Computed values

- Cs2CaMnBr6 (P-3m1): r²SCAN+U+rVV10 energy above hull 16 meV/atom, density 4.09 g/cm³